| compound | space group | case | theory | remark | 300 K lattice thermal conductivity with phonon MFPs boundary-limited to 20 nm [W/(m·K)] | 300 K lattice thermal conductivity with phonon MFPs boundary-limited to 100 nm [W/(m·K)] | 300 K lattice thermal conductivity with phonon MFPs boundary-limited to 1000 nm [W/(m·K)] |
|---|---|---|---|---|---|---|---|
| 3C-SiC | F-43m | Ti on C's site, charge +2, Ti relaxed off the site, like an interstitial beside a vacancy, no free-carrier scattering, 1e20 defects/cm³ | HSE06 (partly with r2SCAN force constants) + T-matrix and Boltzmann transport | the same calculation in r2SCAN missed its lab check on dopants that give free carriers; the defect's scattering is probably a little low; may not be converged in the phonon mesh; from a small supercell, whose images affect the defect strongly | 24.9 | 46.9 | 78.7 |